Bi2O2Te, (101) film, about 8 Å thick (on the ordered crystal's own axes), with La for the outermost Bi / PBEsol / ⟨d<sub>NN</sub>⟩: 2.454 Å / thickness excluding van der Waals radii: 5.948 Å / nearest-neighbor distance between a substituted site and the rest of the film: 2.233 Å
NiRu (space group P4/mmm), (101) surface, 4.2 Å film / PBE / ⟨d<sub>NN</sub>⟩: 2.480 Å / film thickness measured between the outermost atomic centers: 2.099 Å / shortest nearest-neighbor distance: 2.419 Å
zinc blende ZnS (110), d<sub>slab</sub> = 11.4 Å / PBEsol / ⟨d<sub>NN</sub>⟩: 2.279 Å / film thickness measured between the outermost atomic centers: 9.779 Å / shortest nearest-neighbor distance: 2.246 Å
GaInN2 (space group R-3m), (10-10) surface, 5.4 Å film / PBEsol / ⟨d<sub>NN</sub>⟩: 1.953 Å / film thickness measured between the outermost atomic centers: 6.639 Å / shortest nearest-neighbor distance: 1.831 Å
Si<sub>2</sub>CGe (100) (space group Pmn2<sub>1</sub>), d<sub>slab</sub> = 10.1 Å / LDA / ⟨d<sub>NN</sub>⟩: 1.982 Å / film thickness measured between the outermost atomic centers: 9.618 Å / shortest nearest-neighbor distance: 1.792 Å
ordered W<sub>0.5</sub>Mo<sub>0.5</sub> (100) (space group Cmmm), d<sub>slab</sub> = 9.4 Å / PBEsol / ⟨d<sub>NN</sub>⟩: 2.641 Å / film thickness measured between the outermost atomic centers: 7.586 Å / shortest nearest-neighbor distance: 2.607 Å
trigonal magnesium bismuthide (11-20), d<sub>slab</sub> = 4.7 Å / PBEsol / ⟨d<sub>NN</sub>⟩: 2.891 Å / film thickness measured between the outermost atomic centers: 2.952 Å / shortest nearest-neighbor distance: 2.883 Å
WVO4 (space group Cmmm), (100) surface, 6.6 Å film / PBE / ⟨d<sub>NN</sub>⟩: 1.870 Å / film thickness measured between the outermost atomic centers: 6.268 Å / shortest nearest-neighbor distance: 1.759 Å
β-tin nitride (0001), d<sub>slab</sub> = 6.9 Å / PBE / ⟨d<sub>NN</sub>⟩: 2.016 Å / film thickness measured between the outermost atomic centers: 5.979 Å / shortest nearest-neighbor distance: 1.979 Å
GaAlN2 (space group Pmn21), (100) surface, 7.9 Å film / PBE / ⟨d<sub>NN</sub>⟩: 1.870 Å / film thickness measured between the outermost atomic centers: 6.450 Å / shortest nearest-neighbor distance: 1.797 Å
LiBiSeTe (100) (space group Pmn2<sub>1</sub>), d<sub>slab</sub> = 8.9 Å / PBEsol / ⟨d<sub>NN</sub>⟩: 2.629 Å / film thickness measured between the outermost atomic centers: 7.304 Å / shortest nearest-neighbor distance: 2.438 Å
ordered AlP<sub>0.4</sub>As<sub>0.6</sub> (11-20) (space group R3m), d<sub>slab</sub> = 8.0 Å / PBE / ⟨d<sub>NN</sub>⟩: 2.401 Å / film thickness measured between the outermost atomic centers: 6.620 Å / shortest nearest-neighbor distance: 2.334 Å
Al<sub>6</sub>P<sub>4</sub>SbAs (010) (space group Cm), d<sub>slab</sub> = 11.9 Å / PBEsol / ⟨d<sub>NN</sub>⟩: 2.381 Å / film thickness measured between the outermost atomic centers: 10.41 Å / shortest nearest-neighbor distance: 2.330 Å
WRuO4 (space group Cmmm), (010) surface, 6.8 Å film / PBEsol / ⟨d<sub>NN</sub>⟩: 1.939 Å / film thickness measured between the outermost atomic centers: 6.247 Å / shortest nearest-neighbor distance: 1.930 Å
CdMnTe<sub>2</sub> (cadmium manganese telluride) (space group R3m), (11-20) face, d<sub>slab</sub> = 9.2 Å / PBE (remark: not the ground state) / ⟨d<sub>NN</sub>⟩: 2.731 Å / film thickness measured between the outermost atomic centers: 7.501 Å / shortest nearest-neighbor distance: 2.682 Å
Cu<sub>2</sub>Al<sub>3</sub> intermetallic (space group P-3m1), (0001) face, d<sub>slab</sub> = 5.1 Å / PBE / ⟨d<sub>NN</sub>⟩: 2.506 Å / film thickness measured between the outermost atomic centers: 3.333 Å / shortest nearest-neighbor distance: 2.486 Å